First-principles data

At the G₀W₀@r2SCAN + r2SCAN relaxation energies level, a substitutional C impurity at the Zn site (CZn) in zinc-blende ZnS (space group F-43m, no. 216) (remark: the host's gap may be too narrow; not converged with the cell's size; not checked against measurements) shows a (2+/1+) charge transition level above the VBM of 1.05 eV, a (1+/0) charge transition level above the VBM of 1.91 eV and a (0/1-) charge transition level above the VBM of 2.59 eV.
At the HSE06 level, a substitutional Li impurity at the Ga site complexed with a substitutional Si impurity at the Ga site (LiGa–SiGa) in monoclinic gallium oxide (energetically preferred configuration in each charge state) (remark: not checked against measurements) shows a (1+/0) charge transition level above the VBM of 1.12 eV, a pressure coefficient of ε(+1/0) − EV of -3 meV/GPa and a linear pressure coefficient of E_CBM − ε(+1/0) of 49 meV/GPa.
At the r2SCAN+rVV10 with HSE06 band edges level, a substitutional Pt impurity at the Mo site (PtMo) in hexagonal molybdenum ditelluride (remark: spin-orbit coupling matters here, and is left out; less sure for a partly filled d or f shell) shows a (1+/0) charge transition level above the VBM of 0.49 eV, a (1+/0) charge transition level below the CBM of 0.70 eV, a (0/1-) charge transition level above the VBM of 0.80 eV and a (0/1-) charge transition level below the CBM of 0.39 eV.
According to G₀W₀@r2SCAN + r2SCAN+rVV10 relaxation energies, Pt on Al's site in Al4Sb3As (space group P-43m) (an ordered alloy) (remark: spin-orbit coupling matters here, and is left out; less sure for a partly filled d or f shell; not converged with the cell's size; not checked against measurements) has a (1+/0) charge transition level above the VBM of 0.47 eV.
At the DD-r2SCAN level, Ge on Si's site next to Ge on Si's site in beta-Si3N4 (space group P63/m) (net spin 0 μB at charge 0 and 1 μB at charge -1) (remark: one charge is never the lowest (negative U); the pair isn't bound at some charges) shows a (0/1-) charge transition level above the VBM of 6.16 eV and a (0/1-) charge transition level below the CBM of 0.80 eV.
At the HSE06 level, a substitutional Cd impurity at the Sn site (CdSn) in rutile tin dioxide (space group P42/mnm, no. 136) (energetically preferred configuration in each charge state) (remark: not checked against measurements) shows a (0/1-) charge transition level above the VBM of 0.94 eV, a pressure coefficient of ε(0/-1) − EV of 19 meV/GPa and a linear pressure coefficient of E_CBM − ε(0/-1) of 36 meV/GPa.
At the r2SCAN with HSE06 band edges level, a substitutional Fe impurity at the Ta site (FeTa) in Aurivillius-phase strontium bismuth tantalate (space group Cmc21, no. 36) (remark: less sure for a partly filled d or f shell; a charge may not be stable; the host's gap is unsure; this method missed its lab check) shows a (0/1-) charge transition level above the VBM of 1.33 eV, a (0/1-) charge transition level below the CBM of 2.44 eV, a (1-/2-) charge transition level above the VBM of 1.54 eV and a (1-/2-) charge transition level below the CBM of 2.23 eV.
At the HSE06 level, a substitutional Mg impurity at the Zn site complexed with a vacant Zn site (MgZn–VZn) in IGZO (space group P2/m, no. 10) (ordered cations, spin moment of 1 μB in the +1 charge state and 0 μB in the 0 charge state) (remark: one charge is never the lowest (negative U)) shows a (1+/0) charge transition level above the VBM of 1.29 eV and a (1+/0) charge transition level below the CBM of 1.73 eV.
At the DD-r2SCAN level, Au on a lattice site complexed with a F interstitial defect (Au_Si–F_i) in silicon (energetically preferred configuration in each charge state) (remark: the spin is unsure) shows a (1+/0) charge transition level above the VBM of 0.34 eV, a pressure coefficient of ε(+1/0) − EV of 7 meV/GPa and a linear pressure coefficient of E_CBM − ε(+1/0) of -24 meV/GPa.
At the HSE06 level, a substitutional Sc impurity at the Al site complexed with a substitutional Ti impurity at the Al site (ScAl–TiAl) in aluminum nitride (energetically preferred configuration in each charge state) (remark: not checked against measurements) shows a (1+/0) charge transition level above the VBM of 3.53 eV, a pressure coefficient of ε(+1/0) − EV of 12 meV/GPa and a linear pressure coefficient of E_CBM − ε(+1/0) of 32 meV/GPa.
At the HSE06 level, a substitutional Nb impurity at the Hf site complexed with a vacant O site (NbHf–VO) in monoclinic hafnium oxide (energetically preferred configuration in each charge state) (remark: not checked against measurements) shows a (0/1-) charge transition level above the VBM of 4.61 eV, a pressure coefficient of ε(0/-1) − EV of 18 meV/GPa and a linear pressure coefficient of E_CBM − ε(0/-1) of -18 meV/GPa.
According to DD-RSH-CAM, a substitutional P impurity at the O site (PO) in α-quartz germanium dioxide (space group P3121, no. 152) (remark: not converged with the cell's size; an unsure finite-size correction; the carriers may be the host's own; a charge may not be stable; the host's gap may be too wide; this method missed its lab check) has a (7+/6+) charge transition level above the VBM of 2.64 eV and a (7+/6+) charge transition level below the CBM of 5.73 eV.
At the DD-RSH-CAM level, a substitutional Rh impurity at the Zr site (RhZr) in ordered Hf0.5Zr0.5O2 (space group P-1, no. 2) (ordered phase of the alloy) (remark: less sure for a partly filled d or f shell) shows a (2-/3-) charge transition level above the VBM of 5.13 eV and a (2-/3-) charge transition level below the CBM of 1.40 eV.
According to DD-RSH-CAM + a hydrogenic model with r2SCAN's band mass, a substitutional C impurity at the Te site (CTe) in BiSbTe3 (space group P2/m, no. 10) (ordered alloy structure, 1a position with a local environment of 4 Sb and 2 Bi, site–neighbour distances averaging 3.21 Å) (remark: an unsure finite-size correction; spin-orbit coupling matters here, and is left out; this method missed its lab check) has a (0/1-) charge transition level above the VBM of 0.00 eV, a (0/1-) charge transition level below the CBM of 0.47 eV, a (1-/2-) charge transition level above the VBM of 0.00 eV and a (1-/2-) charge transition level below the CBM of 0.47 eV.
According to G₀W₀@r2SCAN + r2SCAN relaxation energies, a N interstitial defect (N_i) in inverse spinel zinc orthostannate (space group P4122, no. 91) (remark: a lower state may be missing; an unsure finite-size correction; the host's gap may be too narrow; not converged with the cell's size; not checked against measurements) has a (3+/2+) charge transition level above the VBM of 1.08 eV.
According to dielectric-dependent range-separated hybrid r2SCAN, phosphorus occupying one selenium site in a single layer of 2H-WSe2 in vacuum with both in-plane lattice constants expanded by 4% (remark: a charge is only barely stable; such values missed their lab check) has a (1+/0) charge transition level above the VBM of 0.06 eV, a (1+/0) charge transition level below the CBM of 1.90 eV and a defect level ε(+1/0) with respect to the vacuum level of -5.79 eV.
According to r2SCAN, B on Si's site next to interstitial Cu in α-quartz SiO2 (space group P3221) (net spin 0 μB at charge 0 and 1 μB at charge -1) (remark: one charge is never the lowest (negative U); this method missed its lab check) has a (0/1-) charge transition level above the VBM of 6.08 eV and a (0/1-) charge transition level below the CBM of 0.53 eV.
At the HSE06 level, a W interstitial defect (W_i) in galena (lead sulfide) (space group Fm-3m, no. 225) (remark: a lower state may be missing; spin-orbit coupling matters here, and is left out; less sure for a partly filled d or f shell; a charge may not be stable; an unsure finite-size correction; this method missed its lab check) shows a (5+/4+) charge transition level above the VBM of 0.08 eV and a (5+/4+) charge transition level below the CBM of 0.72 eV.
At the r2SCAN level, an extra Fe atom in organosilicate glass (SiCOH) with two methyl groups to three Si (mean over cells' lowest sites) (remark: not checked against measurements; the glass is a bond-switching model) shows a (2+/1+) charge transition level above the VBM of 2.00 eV, a (1+/0) charge transition level above the VBM of 3.51 eV and a (0/1-) charge transition level above the VBM of 5.12 eV.
At the G₀W₀@r2SCAN + r2SCAN relaxation energies level, a substitutional Sb impurity at the C site (SbC) in silicon carbodiimide nitride (space group Aea2, no. 41) (remark: an unsure finite-size correction; the carriers may be the host's own; a charge may not be stable; the host's gap may be too narrow; not converged with the cell's size; not checked against measurements) shows a (2-/3-) charge transition level above the VBM of 5.64 eV.
According to HISS, a B-vacancy complex (BC–VC) in diamond (carbon) (net spin moment: 2 μB for charge -1, 1 μB for charge -2) (remark: the pair isn't bound at some charges; this method missed its lab check) has a (1-/2-) charge transition level above the VBM of 4.87 eV and a (1-/2-) charge transition level below the CBM of 1.15 eV.
According to r2SCAN, Sn on La's site in hexagonal La2O3 (space group P-3m1) (net spin 1 μB at charge -2 and 0 μB at charge -3) (remark: one charge is never the lowest (negative U); the same atoms are lower as another defect; this method missed its lab check) has a (2-/3-) charge transition level above the VBM of 3.57 eV and a (2-/3-) charge transition level below the CBM of 0.66 eV.
At the r2SCAN+rVV10 with HSE06 band edges + a hydrogenic model with r2SCAN's band mass level, a substitutional K impurity at the Ge site (KGe) in ordered GeSe0.25S0.75 (space group P-1, no. 2) (ordered compound, not a random alloy, Wyckoff site 2i, 3 × S at d_avg = 2.44 Å) (remark: this method missed its lab check) shows a (0/1-) charge transition level above the VBM of 0.04 eV and a (0/1-) charge transition level below the CBM of 1.57 eV.
According to HISS, Mg on Si's site next to a vacancy of Si in 4H-SiC (space group P63mc) (on the quasi-cubic site of Si and the quasi-cubic site of Si, net spin 0 μB at charge 0 and 1 μB at charge -1, in a metastable form at charge 0) (remark: the same atoms are lower as another defect; may be a broken-symmetry spin state; this method missed its lab check) has a (0/1-) charge transition level above the VBM of 0.88 eV and a (0/1-) charge transition level below the CBM of 2.81 eV.